Q: What does rev-vdW-DF2 give for the band of the Si-O stretch of OH bonded to Hf and Si (one mode per cell) at the reacting site after the step O-Hf(OMe)3* → O-HfH(OMe)2* + H2C=O (earlier: Hf(OMe)4 monomer binds at O-H and loses OMe as MeOH) on low-cristobalite SiO2(101) (single-silanol coverage: 4.9 nm⁻²) (cell area 1.6 nm²) (remark: not checked against measurements; the product may have lower forms)?
A: The surface-normal component of the infrared intensity per cell is 60 km/mol.

Q: What does r²SCAN+rVV10 give for the band of the bend of SiH bonded to three Si (2 modes per cell) at the reacting site after the step GeH4(g) → GeH3* + H* (at two bonded surface atoms (bare Si and bare Si)) on Si(110) slab with H atoms on the remaining surface sites (cell area 1.3 nm²) (remark: not checked against measurements; the product may have lower forms)?
A: The surface-normal component of the infrared intensity per cell is 1.5 km/mol.

Q: What does r²SCAN+rVV10 give for the band of the antisymmetric C-H stretch of CH3 bonded to O (4 modes per cell) at the reacting site after the step N-H* + SiPh(OMe)3 → N-SiPh(OMe)2* + MeOH on β-Si3N4(0001) with 6.0 NH2 and 6.0 NH per nm² (1.5 nm² cell) (remark: not checked against measurements; the product may have lower forms)?
A: The surface-normal component of the infrared intensity per cell is 14 km/mol.